First-principles data

With r²SCAN+rVV10, we obtain for an Ir self-adatom on Ir(111) with 25 at.% Au in the outermost layer (remark: not checked against measurements; the added element's arrangement is assumed) a hopping diffusion barrier in the easiest direction of 1.402 eV and a barrier for exchange with a surface atom of 1.353 eV.
Calculations on a lone Mo adatom on the Ti-alloyed W(110) surface, with Ti in 25% of top-layer sites with r²SCAN+rVV10 (remark: not checked against measurements; the added element's arrangement is assumed) yield a hopping diffusion barrier in the easiest direction of 1.399 eV.
With RPBE, we obtain for a single Ru adatom on two layers of pseudomorphic Co on Cu(100) (remark: not checked against measurements; the added element's arrangement is assumed) a hopping diffusion barrier in the easiest direction of 0.872 eV and a barrier for exchange with a surface atom of 0.872 eV.
With r²SCAN+rVV10, we obtain for an isolated Al atom adsorbed on the bare Ta termination of θ-TaN(0001) (remark: this method missed its lab check on barriers; the slab's magnetism may be an artefact) a hopping diffusion barrier in the easiest direction of 0.224 eV.